Simulation summary

Crystal; Space group; System; Theory; Calculated energy band gap [eV]
rhombohedral Au4Nb; #166; -; HSE06; 0.00
monoclinic Zr3S3Se2Te; #8; (001)-plane biaxial strain: -4.5%, cell clamped out of plane; HSE06+D3(BJ); 0.00
cubic PdNb3; #223; -; HISS; 0.00
tetragonal Ta2BiInO8; #82; -; HSE06; 3.06
triclinic ordered TaInOBr0.5Cl3.5; #1; -; HSE06; 2.05
trigonal NbTiC; #156; P3m1 atomic arrangement with 25% mixed pairs; HISS; 0.00
cubic carbon disulphide (CS2); #205; (001)-plane biaxial strain: +1.6%, cell clamped out of plane; SOGGA11-X; 6.13
orthorhombic RuHfGe; #62; -0.5% (100) biaxial strain; optB88-vdW; 0.00
C7H4Cl2O; P21; -; HSE06+D3; 3.81
tetragonal Pt4YCa3; #139; under uniaxial strain of -1.5% in the [001] direction; r2SCAN+D3(BJ); 0.00
In2Si2O7; Fd-3m; at 5 GPa; RS-DDH; 4.60
orthorhombic CuNi2NbTi; #40; -; HISS; 0.00